Simulation summary

[ωB97M-V/SMD//B3LYP-D4] the aqueous cleavage of the Si-C bond of Si(OH)F2-CH3 (a cluster model of a low-k organosilicate) by F⁻, 3 further explicit waters, etchant at 1 mol/L, associative path (remark: this method missed its lab check; the change with temperature is unreliable): free energy of activation ΔG_act (80 °C, max. rise from reactants or any prior minimum) = 163.8 kJ mol⁻¹, log10 of the per-bond transition state theory rate in s⁻¹ at 80 °C in 1 M etchant = -11.4
[ωB97M-V/SMD//B3LYP-D4] aqueous cleavage of the Si-N bond of Si(OSi(OH)3)(OH)2-NHSiH3 (a cluster model of nitride with silica on it) by water, 3 further explicit waters, in pure water, associative path (remark: this method missed its lab check; the change with temperature is unreliable; ωB97M-V's Si-N barriers are far below those from measured etch rates): free energy of activation ΔG_act (80 °C, max. rise from reactants or any prior minimum) = 85.3 kJ mol⁻¹, log10 of the pseudo-first-order Eyring rate constant per bond in s⁻¹ at 80 °C in pure water = 0.3, free energy of activation ΔG_act (160 °C, max. rise from reactants or any prior minimum) = 101.4 kJ mol⁻¹, log10 of the pseudo-first-order Eyring rate constant per bond in s⁻¹ at 160 °C in pure water = 0.7
[ωB97M-V/SMD//B3LYP-D4] the aqueous cleavage of the Si-Cl bond of SiCl3-Cl by F⁻, 3 further explicit waters, etchant at 1 mol/L, associative path (remark: this method missed its lab check; the change with temperature is unreliable; rough, as its top isn't a saddle): free energy of activation ΔG_act (80 °C, max. rise from reactants or any prior minimum) = 48.9 kJ mol⁻¹, log10 of the per-bond transition state theory rate in s⁻¹ at 80 °C in 1 M etchant = 5.6
[ωB97M-V/SMD//B3LYP-D4] the aqueous cleavage of the Si-O bond of SiF3-OSiF3 (a cluster model of SiO2) by acid hydrolysis with H3O⁺, 3 further explicit waters, etchant at 1 mol/L, associative path (remark: this method missed its lab check; the change with temperature is unreliable; probably too high, as the hydronium must stay beside the bond): free energy of activation ΔG_act (80 °C, max. rise from reactants or any prior minimum) = 78.3 kJ mol⁻¹, log10 of the per-bond transition state theory rate in s⁻¹ at 80 °C in 1 M etchant = 1.3, free energy of activation ΔG_act (160 °C, max. rise from reactants or any prior minimum) = 95.5 kJ mol⁻¹, log10 of the per-bond transition state theory rate in s⁻¹ at 160 °C in 1 M etchant = 1.4
[ωB97M-V/SMD//B3LYP-D4] the aqueous cleavage of the Si-C bond of Si(NH2)3-CH2SiH3 (a cluster model of SiCN) by OH⁻, 3 further explicit waters, etchant at 1 mol/L, associative path (remark: this method missed its lab check; the change with temperature is unreliable): free energy of activation ΔG_act (80 °C, max. rise from reactants or any prior minimum) = 116.4 kJ mol⁻¹, log10 of the per-bond transition state theory rate in s⁻¹ at 80 °C in 1 M etchant = -4.4
[ωB97M-V/SMD//B3LYP-D4] aqueous cleavage of the Si-F bond of Si(OSiH3)(OH)2-F (a cluster model of fluorinated SiO2) by water, 3 further explicit waters, in pure water, associative path (remark: this method missed its lab check; the change with temperature is unreliable): free energy of activation ΔG_act (80 °C, max. rise from reactants or any prior minimum) = 83.1 kJ mol⁻¹, log10 of the pseudo-first-order Eyring rate constant per bond in s⁻¹ at 80 °C in pure water = 0.6, free energy of activation ΔG_act (160 °C, max. rise from reactants or any prior minimum) = 98.0 kJ mol⁻¹, log10 of the pseudo-first-order Eyring rate constant per bond in s⁻¹ at 160 °C in pure water = 1.1
[ωB97M-V/SMD//B3LYP-D4] Si-N bond breaking in silicon nitride (modeled by the cluster Si(NH2)2F-NHSiH3) by an aqueous etchant of HF plus HCl, 3 further explicit waters, etchant at 1 mol/L, its parts already together, associative path (remark: this method missed its lab check; the change with temperature is unreliable; probably overstates the barrier, as another protonated group would leave first; ωB97M-V's Si-N barriers are far below those from measured etch rates): free energy of activation ΔG_act (80 °C, max. rise from reactants or any prior minimum) = 31.4 kJ mol⁻¹, base-10 logarithm of the per-bond Eyring rate in s⁻¹ at 80 °C and a pre-associated etchant concentration of 1 mol L⁻¹ = 8.2
[ωB97M-V/SMD//B3LYP-D4] cleavage of the Si–Si bond in the Si cluster model SiH2(OH)-SiH2OH by aqueous HF2⁻, 3 further explicit waters, etchant at 1 mol/L, associative path (remark: this method missed its lab check; the change with temperature is unreliable): free energy of activation ΔG_act (80 °C, max. rise from reactants or any prior minimum) = 78.5 kJ mol⁻¹, log10 of the per-bond transition state theory rate in s⁻¹ at 80 °C in 1 M etchant = 1.3